First-principles data

r2SCAN meta-GGA predicts that AgCo$_{4}$Zr (F-43m) has a Zr atomic magnetic moment μ(Zr) of -0.44 μ_B, a Co atomic magnetic moment μ(Co) of 1.78 μ_B and an Ag atomic magnetic moment μ(Ag) of -0.05 μ_B.
r2SCAN meta-GGA gives Ga$_{3}$CuSc$_{3}$Ge$_{2}$ (P-62m) an EFG V$_{zz}$ (Ge) of -9.41 ×10²¹ V/m², a Ge quadrupolar asymmetry parameter η$_{Q}$ of 0.00, a size of the Ge NMR quadrupolar coupling C$_{Q}$ of 44.6 MHz and a highest NQR transition frequency for Ge of 7.43 MHz.